Within r2SCAN+rVV10, HNMe2 adsorbed on bare GaAs(110) (non-dissociative adsorption, θ = 0.74 nm⁻²) is found to have an E<sub>def</sub>,surf of 0.24 eV, a ΔE<sub>def</sub> of the adsorbate of 0.04 eV, an interaction energy of adsorbate and substrate frozen in their adsorbed geometries of -1.80 eV and a non-local van der Waals contribution to the adsorption energy of -0.28 eV.
Within r2SCAN+rVV10, AlMe2(OiPr) adsorbed on bare monoclinic ZrO2(-111) (non-dissociative adsorption, θ = 0.75 nm⁻²) is found to have an E<sub>def</sub>,surf of 0.52 eV, a ΔE<sub>def</sub> of the adsorbate of 0.78 eV, an interaction energy of adsorbate and substrate frozen in their adsorbed geometries of -4.67 eV and a non-local van der Waals contribution to the adsorption energy of -0.63 eV.
SiPh(OMe)3 adsorbed on bare TiN(100) (non-dissociative adsorption, θ = 0.56 nm⁻²) was studied in r2SCAN+rVV10, where its E<sub>def</sub>,surf equals 1.00 eV, its ΔE<sub>def</sub> of the adsorbate equals 2.00 eV, its interaction energy of adsorbate and substrate frozen in their adsorbed geometries equals -5.06 eV and its non-local van der Waals contribution to the adsorption energy equals -1.05 eV.
Ta(NMe2)5 adsorbed on bare Mo(110) (non-dissociative adsorption, θ = 0.89 nm⁻²) was studied in r2SCAN+rVV10 (remark: partly dissociated, with a bond stretched by over 18%; at best metastable, as a reacted form is lower in r2SCAN+rVV10), where its E<sub>def</sub>,surf equals 0.62 eV, its ΔE<sub>def</sub> of the adsorbate equals 4.35 eV, its interaction energy of adsorbate and substrate frozen in their adsorbed geometries equals -7.49 eV and its non-local van der Waals contribution to the adsorption energy equals -1.65 eV.
SiMeCl3 adsorbed on bare Ru(0001) (non-dissociative adsorption, θ = 0.99 nm⁻²) was studied in r2SCAN+rVV10 (remark: at best metastable, as a reacted form is lower in r2SCAN+rVV10), where its E<sub>def</sub>,surf equals 0.07 eV, its ΔE<sub>def</sub> of the adsorbate equals 0.03 eV, its interaction energy of adsorbate and substrate frozen in their adsorbed geometries equals -0.95 eV and its non-local van der Waals contribution to the adsorption energy equals -0.54 eV.
Within r2SCAN+rVV10, HCl/Cu(110), clean surface (non-dissociative adsorption, θ = 0.93 nm⁻²) (remark: at best metastable, as a reacted form is lower in r2SCAN+rVV10) is found to have an E<sub>def</sub>,surf of 0.02 eV, a ΔE<sub>def</sub> of the adsorbate of 0.09 eV, an interaction energy of adsorbate and substrate frozen in their adsorbed geometries of -0.53 eV, a non-local van der Waals contribution to the adsorption energy of -0.16 eV, a ΔZPE_ads of -0.02 eV and a highest harmonic wavenumber of the adsorbate of 1826 cm-1.
Within r2SCAN+rVV10, SiBr<sub>4</sub> on hydroxylated anatase TiO<sub>2</sub>(001) with 4.7 terminal OH per nm² (non-dissociative adsorption, θ = 0.78 nm⁻²) (remark: the real surface's reconstruction is left out) is found to have an E<sub>def</sub>,surf of 2.63 eV, a ΔE<sub>def</sub> of the adsorbate of 2.78 eV, an interaction energy of adsorbate and substrate frozen in their adsorbed geometries of -6.06 eV, a non-local van der Waals contribution to the adsorption energy of -0.65 eV, a ΔZPE_ads of 0.02 eV and a highest harmonic wavenumber of the adsorbate of 850 cm-1.
trisilylamine adsorbed on bare amorphous InGaZnO4 (non-dissociative adsorption, θ = 0.86 nm⁻²) was studied in r2SCAN+rVV10 (remark: one small patch, and a learned potential made the glass; at best metastable, as a reacted form is lower in r2SCAN+rVV10), where its E<sub>def</sub>,surf equals 0.81 eV, its ΔE<sub>def</sub> of the adsorbate equals 2.14 eV, its interaction energy of adsorbate and substrate frozen in their adsorbed geometries equals -4.84 eV and its non-local van der Waals contribution to the adsorption energy equals -0.53 eV.
H<sub>2</sub>S/Al(111), clean surface (non-dissociative adsorption, θ = 0.91 nm⁻²) was studied in r2SCAN+rVV10, where its E<sub>def</sub>,surf equals 0.02 eV, its ΔE<sub>def</sub> of the adsorbate equals 0.00 eV, its interaction energy of adsorbate and substrate frozen in their adsorbed geometries equals -0.31 eV, its non-local van der Waals contribution to the adsorption energy equals -0.13 eV, its ΔZPE_ads equals 0.05 eV and its highest harmonic wavenumber of the adsorbate equals 2639 cm-1.
Within r2SCAN+rVV10, adsorbed atomic Cl on AlN(10-10) with all top Al sites NH<sub>2</sub>-terminated and all top N sites H-terminated (one per site) (surface coverage 1.08 /nm²) is found to have an E<sub>def</sub>,surf of 1.52 eV, an interaction energy of adsorbate and substrate frozen in their adsorbed geometries of -3.22 eV, a non-local van der Waals contribution to the adsorption energy of -0.14 eV, a ΔZPE_ads of 0.02 eV and a highest harmonic wavenumber of the adsorbate of 165 cm-1.
Within r2SCAN+rVV10, SiBr<sub>4</sub> adsorbed on silicon (100)-(2×1) with one OH and one H on every dimer, the OH groups lined up on the same side of the row (non-dissociative adsorption, θ = 0.85 nm⁻²) is found to have an E<sub>def</sub>,surf of 0.04 eV, a ΔE<sub>def</sub> of the adsorbate of 0.01 eV, an interaction energy of adsorbate and substrate frozen in their adsorbed geometries of -0.51 eV, a non-local van der Waals contribution to the adsorption energy of -0.31 eV, a ΔZPE_ads of 0.01 eV and a highest harmonic wavenumber of the adsorbate of 487 cm-1.
SiPh(OMe)3 adsorbed on amorphous SiO2 with 4.1 OH per nm² (non-dissociative adsorption, θ = 0.69 nm⁻²) was studied in r2SCAN+rVV10 (remark: one small patch, and a learned potential made the glass; the surface is metastable, as it has a lower form), where its E<sub>def</sub>,surf equals 0.20 eV, its ΔE<sub>def</sub> of the adsorbate equals 0.13 eV, its interaction energy of adsorbate and substrate frozen in their adsorbed geometries equals -1.78 eV and its non-local van der Waals contribution to the adsorption energy equals -0.67 eV.
N<sub>2</sub>H<sub>4</sub>/Rh(111), clean surface (non-dissociative adsorption, θ = 1.01 nm⁻²) was studied in r2SCAN+rVV10, where its E<sub>def</sub>,surf equals 0.10 eV, its ΔE<sub>def</sub> of the adsorbate equals 0.38 eV, its interaction energy of adsorbate and substrate frozen in their adsorbed geometries equals -2.24 eV, its non-local van der Waals contribution to the adsorption energy equals -0.33 eV, its ΔZPE_ads equals 0.08 eV and its highest harmonic wavenumber of the adsorbate equals 3494 cm-1.
AsH3 adsorbed on Si0.5Ge0.5(100)-(2×1), with one H on each dimer atom (coverage 0.82 per nm², intact) was studied in r2SCAN+rVV10 (remark: one random arrangement of the alloy), where its E<sub>def</sub>,surf equals 0.00 eV, its ΔE<sub>def</sub> of the adsorbate equals 0.00 eV, its interaction energy of adsorbate and substrate frozen in their adsorbed geometries equals -0.20 eV, its non-local van der Waals contribution to the adsorption energy equals -0.15 eV, its ΔZPE_ads equals 0.02 eV and its highest harmonic wavenumber of the adsorbate equals 2190 cm-1.
atomic O adsorbed on bare wurtzite ZnO(10-10) (surface coverage 0.75 /nm²) was studied in r2SCAN+rVV10 (remark: a bond of the surface opens), where its E<sub>def</sub>,surf equals 1.14 eV, its interaction energy of adsorbate and substrate frozen in their adsorbed geometries equals -2.95 eV, its non-local van der Waals contribution to the adsorption energy equals -0.07 eV, its ΔZPE_ads equals 0.08 eV and its highest harmonic wavenumber of the adsorbate equals 845 cm-1.
Within r2SCAN+rVV10, CoCp(CO)2 adsorbed on β-Si3N4(0001) with 6.0 OH and 6.0 NH per nm² (non-dissociative adsorption, θ = 0.67 nm⁻²) (remark: the surface is metastable, as it has a lower form) is found to have an E<sub>def</sub>,surf of 0.16 eV, a ΔE<sub>def</sub> of the adsorbate of 0.01 eV, an interaction energy of adsorbate and substrate frozen in their adsorbed geometries of -0.83 eV and a non-local van der Waals contribution to the adsorption energy of -0.39 eV.
Within r2SCAN+rVV10, atomic Cl adsorbed on amorphous Al2O3 with 7.2 F per nm² (surface coverage 0.90 /nm²) (remark: one small patch, and a learned potential made the glass; the surface is metastable, as it has a lower form; a bond of the surface opens) is found to have an E<sub>def</sub>,surf of 4.01 eV, an interaction energy of adsorbate and substrate frozen in their adsorbed geometries of -4.93 eV, a non-local van der Waals contribution to the adsorption energy of -0.04 eV, a ΔZPE_ads of 0.03 eV and a highest harmonic wavenumber of the adsorbate of 583 cm-1.
Within r2SCAN+rVV10, Ru(acac)3 adsorbed on bare Co(0001) (coverage 0.68 per nm², intact) is found to have an E<sub>def</sub>,surf of 0.55 eV, a ΔE<sub>def</sub> of the adsorbate of 4.12 eV, an interaction energy of adsorbate and substrate frozen in their adsorbed geometries of -7.02 eV and a non-local van der Waals contribution to the adsorption energy of -1.66 eV.
Within r2SCAN+rVV10, the Hacac(enol)/clean InP(110) adsorption system (non-dissociative adsorption, θ = 0.68 nm⁻²) is found to have an E<sub>def</sub>,surf of 0.07 eV, a ΔE<sub>def</sub> of the adsorbate of 0.04 eV, an interaction energy of adsorbate and substrate frozen in their adsorbed geometries of -1.24 eV and a non-local van der Waals contribution to the adsorption energy of -0.37 eV.
RuCp2 adsorbed on fluorinated bixbyite In2O3(111), with 3.4 bridging F per nm² (coverage 0.56 per nm², intact) was studied in r2SCAN+rVV10, where its E<sub>def</sub>,surf equals 0.10 eV, its ΔE<sub>def</sub> of the adsorbate equals 0.02 eV, its interaction energy of adsorbate and substrate frozen in their adsorbed geometries equals -1.38 eV and its non-local van der Waals contribution to the adsorption energy equals -0.53 eV.
Hf(NMe2)4 adsorbed on bare CoSi2(111), ending in a Si-Co-Si trilayer (non-dissociative adsorption, θ = 0.91 nm⁻²) was studied in r2SCAN+rVV10, where its E<sub>def</sub>,surf equals 0.25 eV, its ΔE<sub>def</sub> of the adsorbate equals 3.15 eV, its interaction energy of adsorbate and substrate frozen in their adsorbed geometries equals -7.24 eV and its non-local van der Waals contribution to the adsorption energy equals -1.25 eV.
SiH<sub>4</sub> adsorbate on a bare germanium (100) substrate, p(2×2) buckled-dimer surface (non-dissociative adsorption, θ = 0.78 nm⁻²) was studied in r2SCAN+rVV10, where its E<sub>def</sub>,surf equals 0.03 eV, its ΔE<sub>def</sub> of the adsorbate equals 0.05 eV, its interaction energy of adsorbate and substrate frozen in their adsorbed geometries equals -0.45 eV, its non-local van der Waals contribution to the adsorption energy equals -0.19 eV, its ΔZPE_ads equals 0.03 eV and its highest harmonic wavenumber of the adsorbate equals 2269 cm-1.
Within r2SCAN+rVV10, Ru(EtCp)2 adsorbed on a free monolayer of MoS2, with one top S in 16 missing (non-dissociative adsorption, θ = 0.72 nm⁻²) (remark: the gap nearly closes, so it's sensitive to the cell and method) is found to have an E<sub>def</sub>,surf of 0.00 eV, a ΔE<sub>def</sub> of the adsorbate of 0.03 eV, an interaction energy of adsorbate and substrate frozen in their adsorbed geometries of -0.83 eV and a non-local van der Waals contribution to the adsorption energy of -0.65 eV.
AlHMe2 adsorbed on bare NiSi(010), in the setting Pnma, whose b is the shortest axis (non-dissociative adsorption, θ = 0.89 nm⁻²) was studied in r2SCAN+rVV10 (remark: partly dissociated, with a bond stretched by over 18%; the thin slab distorts; the surface is metastable, as it has a lower form; at best metastable, as a reacted form is lower in r2SCAN+rVV10), where its E<sub>def</sub>,surf equals 0.11 eV, its ΔE<sub>def</sub> of the adsorbate equals 1.58 eV, its interaction energy of adsorbate and substrate frozen in their adsorbed geometries equals -3.89 eV and its non-local van der Waals contribution to the adsorption energy equals -0.32 eV.
PH<sub>3</sub> on amorphous HfO<sub>2</sub> with fluorine at 6.7 per nm² (non-dissociative adsorption, θ = 0.84 nm⁻²) was studied in r2SCAN+rVV10 (remark: one small patch, and a learned potential made the glass; the surface is metastable, as it has a lower form; a bond of the surface opens), where its E<sub>def</sub>,surf equals 0.19 eV, its ΔE<sub>def</sub> of the adsorbate equals 0.08 eV, its interaction energy of adsorbate and substrate frozen in their adsorbed geometries equals -1.14 eV, its non-local van der Waals contribution to the adsorption energy equals -0.15 eV, its ΔZPE_ads equals 0.09 eV and its highest harmonic wavenumber of the adsorbate equals 2490 cm-1.
Within r2SCAN+rVV10, HfCp(NMe2)3 adsorbed on hydroxylated bixbyite Y2O3(111), with 3.1 bridging OH per nm² (non-dissociative adsorption, θ = 0.52 nm⁻²) (remark: a bond of the surface opens) is found to have an E<sub>def</sub>,surf of 1.01 eV, a ΔE<sub>def</sub> of the adsorbate of 1.88 eV, an interaction energy of adsorbate and substrate frozen in their adsorbed geometries of -4.37 eV and a non-local van der Waals contribution to the adsorption energy of -1.01 eV.
Within r2SCAN+rVV10, H2O adsorbed on fluorinated hexagonal La2O3(0001), with 15.0 F per nm² (non-dissociative adsorption, θ = 0.83 nm⁻²) (remark: one of several forms of this termination; the surface is metastable, as it has a lower form; a bond of the surface opens) is found to have an E<sub>def</sub>,surf of 0.23 eV, a ΔE<sub>def</sub> of the adsorbate of 0.01 eV, an interaction energy of adsorbate and substrate frozen in their adsorbed geometries of -1.07 eV, a non-local van der Waals contribution to the adsorption energy of -0.12 eV, a ΔZPE_ads of 0.12 eV and a highest harmonic wavenumber of the adsorbate of 3759 cm-1.
Within r2SCAN+rVV10, AsH<sub>3</sub> on bare beta-Ga<sub>2</sub>O<sub>3</sub>(010) (non-dissociative adsorption, θ = 0.73 nm⁻²) (remark: the surface is metastable, as it has a lower form; at best metastable, as a reacted form is lower in r2SCAN+rVV10) is found to have an E<sub>def</sub>,surf of 0.29 eV, a ΔE<sub>def</sub> of the adsorbate of 0.14 eV, an interaction energy of adsorbate and substrate frozen in their adsorbed geometries of -1.48 eV, a non-local van der Waals contribution to the adsorption energy of -0.19 eV, a ΔZPE_ads of 0.08 eV and a highest harmonic wavenumber of the adsorbate of 2334 cm-1.